{"compound": "a-InGaZnO (In:Ga:Zn = 3:1:2)", "system": "Zn atom (bonded to 4 O; 3.31 Å from the defect) at an O vacancy holding one H (charge -1; as H on metal; the missing O was bonded to 3 In; nearest metals In at 1.5 Å, In at 2.2 Å, Ga at 2.5 Å, In at 2.7 Å and In at 3.5 Å)", "method": "DFT-r2SCAN", "remark": "such values missed their lab check; a learned potential made the glass; it may ionize in a larger cell; metals trap two of the electrons, and in HSE06 such forms are almost never as stable as charge +1; includes a lasting rearrangement of the glass", "⁶⁷Zn quadrupolar coupling constant C_Q [MHz]": -27.7, "asymmetry parameter of the nuclear quadrupole interaction": 0.28}
{"compound": "reaction CFClBr(g) → CFCl(g) + Br(g)", "method": "B2GP-PLYP-D3(BJ)//ωB97X-D3(BJ)", "remark": "not checked against measurements", "bond cleavage energy at 0 K [eV]": 1.91}